First-principles data

At the r²SCAN level, Cd2IP (space group P-42c) shows a ΔE_f of -0.4 eV per atom.
According to LDA, Sc3ZnC (space group Pm-3m) has a total magnetic moment per atom of 0.2 μ_B/atom.
At the r2SCAN+rVV10 level, NaAuTe (space group Cmme) shows a total magnetic moment per atom of 0.0 μ_B/atom.
At the HSE06 level, SSnTl (space group P-3m1) shows a computed smallest valence-to-conduction band separation at the same k-point of 0.46 eV.
At the G0W0 with spin-orbit coupling level, Cs2AuF (space group Pmmm) shows a computed energy gap of 2.8 eV.
According to GGA-PBEsol, CaPPt (space group I4_1md) has a mass density of 7.70 g/cm^3 and a N(E_F) of 0.32 per eV per atom.
According to r²SCAN, BiLiO2 (space group Ibam) has a ΔE_f of -1.6 eV per atom.
According to r2SCAN+rVV10, averaged at 300 K, Ag2Ba3Te4 (space group Cm) has a direction-averaged hole mass of 1.26 mₑ.
According to HSE06, Cl2CsF2K (space group I4mm) has a computed smallest valence-to-conduction band separation at the same k-point of 4.59 eV.
According to r²SCAN, CO3Ra (space group P6_3mc) has a total magnetic moment per atom of 0.0 μ_B/atom.
At the r²SCAN level, GaHgLi2 (space group F-43m) shows a ΔE_f of -0.4 eV per atom.
At the r2SCAN, of the electrons alone, at long wavelengths level, AsBa3Ga3O14Si2 (space group P321) shows an optical index n of 1.802 and a birefringence of 0.014.
According to r²SCAN, Au2CaH2Rb2 (space group I4/mmm) has a mass density of 5.33 g/cm^3 and a cohesion energy of 2.52 eV per atom.
At the r²SCAN level, BaH2Mg4Si2 (space group P4_2/mnm) shows a mass density of 2.85 g/cm^3, a cohesion energy of 2.82 eV per atom and a N(E_F) of 0.019 per eV per atom.
According to r²SCAN, F6K2Sn (space group P31c) has a ΔE_f of -3.0 eV per atom.
According to r2SCAN, from the Fermi surface, BTa2 (space group I4/mcm) has a direction-averaged plasma frequency of 4.60 eV.